Simulation summary

- Sc2InN3 (#12), -2.4% biaxial strain in the (001) plane, other dimensions held: DFT-LDA (remark: doubtful) strain energy 23.82 meV per atom
- zinc-blende hafnium mononitride, +2.4% biaxial strain in the (001) plane, other dimensions held: PET-MAD-S 1.6 (machine-learned potential) strain energy 21.44 meV per atom, mean in-plane stress σ∥ (positive = tensile) 9.248 GPa